We ran LAK on r²SCAN geometries on a Zn atom (bonded to 4 O at 1.91 to 2.09 Å) in non-crystalline Ga-Zn oxide of metal composition Ga:Zn = 1:2 (defect-free quenched configuration #5) (remark: such values missed their lab check; a learned potential made the glass) and found that its C_Q(⁶⁷Zn) is -14.2 MHz.